Within optPBE-vdW, seleninyl fluoride (P1, triclinic) is found to have a wavenumber of the lowest-lying optical phonon at the Brillouin zone centre (negative if imaginary) of 99.58 cm⁻¹. zinc-blende aluminum phosphide (F-43m, cubic) ((110) biaxial strain, ε = -1%) was studied in GFN1-xTB (tight binding), where its strain energy E_s equals 1.881 meV atom⁻¹ and its average in-plane stress (tensile positive) equals -1.444 GPa. SrNbF7 (P2_1/m, monoclinic) was studied in r2SCAN+D3(BJ)-ATM, where its one-third of the trace of the high-frequency dielectric tensor equals 2.490 and its zero-frequency electronic refractive index (directional average) equals 1.578. Within CAM-B3LYP, θ-alumina (C2/m, monoclinic) ((001) biaxial strain, ε = +2%) is found to have a calculated direct gap E_g,dir of 9.902 eV. Measurements on unstrained Al2O3 (α (sapphire), R-3c) find a band gap of 8.8 eV. Within r2SCAN+rVV10, TaZrN2 (Pmc2_1, orthorhombic) is found to have a near-Fermi-level density of states (DOS, window half-width ≈ 0.2 eV) of 0.293 states/eV per atom. Within BLYP, ZrPtPdZn (I-4m2, tetragonal) is found to have a near-Fermi-level density of states (DOS, window half-width ≈ 0.2 eV) of 0.603 states/eV per atom and a mean magnitude of the group velocity on the Fermi surface of 2.732 10⁵ m/s. WPtCd (P4/nmm, tetragonal) was studied in HSE06 hybrid DFT, where its formation energy equals -0.18 eV/atom. Within optB88-vdW, MgTi5 (P-6m2, hexagonal) (at 5 gigapascals) is found to have a calculated band gap E_g of 0.00 eV.